According to PBEsol ΔSCF on r²SCAN+rVV10 geometries, a Cl atom (in Cl3HfMgO; bonded to Hf; accepting an H bond from O; one of 2 alike) of the adsorbed product of the step Mg-O-H* + HfCl4 → Mg-O-HfCl3* + HCl (earlier: MgCp2 binds at O-H and loses Cp as CpH, then H2O replaces the grafted group's Cp with OH, releasing CpH) on SiO<sub>2</sub>(101) (α-cristobalite, single SiOH: 4.9 nm⁻²) (0.61 nm⁻² coverage) (remark: its lab check passed, but had no case like this; the product may have lower forms) has a core-level Cl 2p3/2 binding energy (from the vacuum level of the adsorbate-free surface, calibrated to one measured line) of 205.12 eV.
At the optB88-vdW//rev-vdW-DF2 level, the reaction Ru(tmm)* + O* → Ru* + CH2C(CH2)CH2O* on Ru(10-11) (tmm: trimethylenemethane) (remark: the same calculation in rev-vdW-DF2 missed its lab check; the saddle is only one stage's, and another may be higher; DFT didn't follow the whole path) shows an activation barrier from the separately adsorbed reactants of 2.05 eV.
At the rev-vdW-DF2 on r²SCAN+rVV10 geometries level, one He atom in ZrO<sub>2</sub> glass (remark: not checked against measurements; a learned potential made the glass) shows a solution energy at the lowest site (from the free gas, negative if bound, median over 5 cells) of 0.23 eV.
At the r²SCAN level, La-doped m-HfO<sub>2</sub> (P21/c), 6.25 cat% La, with 1.56% compensating O vacancies (unstressed, disorder represented by a single Hf<sub>30</sub>La<sub>2</sub>O<sub>63</sub> quasirandom cell) (remark: not checked against measurements) shows a mean optical permittivity of 4.54.